[r2SCAN meta-GGA] Hg2AgBS4 in No. 82, on the lattice of AgHg2BSe4 (remark: without LO-TO splitting): highest-frequency Γ mode without LO–TO splitting = 494 cm⁻¹
[r2SCAN meta-GGA] GeC2N2S2 in No. 2: theoretical E_gap = 2.30 eV
[OFR2] Zr4Ge2CN in No. 164: heat of formation = -1.12 eV per atom
[DSH] PbBrI in No. 11: theoretical lowest direct bandgap = 3.851 eV
[PET-OMAD-S (machine-learned potential)] Mg3HgS4 in P-43m, -0.75% uniaxial strain along [001]: total energy per atom referenced to zero strain = 0.097 meV per atom, σ (uniaxial, tension positive) = -0.186 GPa
[DFT (PBEsol)] Al2In3Sb5 in No. 160: heat of formation = -0.08 eV per atom
[HSE06 hybrid DFT] NaIrTe2 in P63/mmc, -1.5% biaxial strain in the (0001) plane (remark: without LO-TO splitting): highest-frequency Γ mode without LO–TO splitting = 199 cm⁻¹
[TM] MoTaSiC3 in No. 156: average DOS within approximately ±0.2 eV of the Fermi level = 0.503 states/eV per atom
[HSE12s] Cu3AgIr in No. 8, +3.6% biaxial strain in the (001) plane, other dimensions held: average DOS within approximately ±0.2 eV of the Fermi level = 0.460 states/eV per atom, total energy per atom referenced to zero strain = 37.88 meV per atom, half-trace of the in-plane stress tensor (compression negative) = 10.84 GPa
[OFR2] L12 trinickel silicide: average DOS within approximately ±0.2 eV of the Fermi level = 0.559 states/eV per atom, mean magnitude of the group velocity on the Fermi surface = 1.526 10⁵ m/s
[N12] Zn3HgSe2Te2 in No. 156: bulk modulus B_0 = 48 GPa
[PBEsol+DMFT] β-molybdenum disilicide: highest long-lived on-site d-electron moment in the paramagnetic (PM) phase = 0.054 μB, largest instantaneous d-electron local moment = 1.677 μB